First-principles data

crystal & space group & theory & result \\
\hline
fourfold vacancy beside Sn and Ti in polar HfO2 at Δμ(O) = −2 eV & - & VASP (HSE06 single points, Freysoldt) & thermal ionisation energy of the first trapped electron 2.85 eV; optical trap depth of the first electron 4.35 eV \\
BaGeSi3O9 & Ama2 & DFT (r2SCAN) & calculated lowest direct bandgap 4.84 eV \\
Ru$_{3}$Ir$_{3}$Pt$_{2}$P$_{4}$ & P$\bar{4}$3m, No. 215 & DFT (r2SCAN) & cell volume per atom 14.3 A^3/atom \\
TlCl$_{3}$ & P$\bar{6}$2c, No. 190 & hybrid DFT (HSE06) & calculated lowest direct bandgap 2.57 eV \\